Computed values

We ran r²SCAN on monoclinic TiVN$_2$ (#15) and found that its volume is 9.3 Å³/atom.

When tetragonal Ge$_2$SiO$_6$ (#136) is calculated with HSE06, the volume is 8.7 Å³/atom.

When NiSi2S5 (C2/m) is calculated with r2SCAN+rVV10, the volume is 21.4 Å³/atom.

We ran r²SCAN on Rb4Ho4TcGe (P-1) and found that its volume is 48.3 Å³/atom.

We ran r²SCAN on monoclinic Ga$_7$C (#8) and found that its volume is 18.6 Å³/atom.

We ran r2SCAN+rVV10 on orthorhombic BiScTe$_3$ (#62) and found that its volume is 32.9 Å³/atom.

We ran r²SCAN on Cu3Zn2O5 (P2/m) and found that its volume is 11.0 Å³/atom.

We ran r²SCAN on CaCoMgS4Sn (Cmc21) and found that its volume is 20.9 Å³/atom.

We ran r²SCAN on triclinic TiSnSi (#2) and found that its volume is 19.3 Å³/atom.

We ran r2SCAN+rVV10 on Mg2Ti2Se5 (C2/c) and found that its volume is 21.1 Å³/atom.

When rhombohedral FrDy$_2$AlO$_5$ (#155) is calculated with r²SCAN, the volume is 15.6 Å³/atom.

We ran r²SCAN on orthorhombic Zn$_2$MoO$_5$ (#62) and found that its volume is 14.4 Å³/atom.